## Ge3C (R3m)
PBEsol results
atomic volume: 17 Å3/atom

## AuGaTe2 (I-42d), uniaxial strain ε = +2.4% along [110]
HSE06 results
atomic volume: 30 Å3/atom

## LaAgCu4 (F-43m)
HSE06 results
atomic volume: 16 Å3/atom

## Sn2SeTe (Pmm2)
PET-OMat-S (machine-learned potential) results
atomic volume: 31 Å3/atom